DFT results

We ran r2SCAN+rVV10 on an isolated slab with 5 metal-atom layers built from bulk ferroelectric Pca21 HfO$_2$ in the (111) orientation (polar axis c, in-plane lattice relaxed, with areas as cut, bare) (remark: not checked against measurements; includes the effect of the field from its faces' net charge) and found that its energy gained by relaxing the in-plane lattice is 10.0 meV per cation.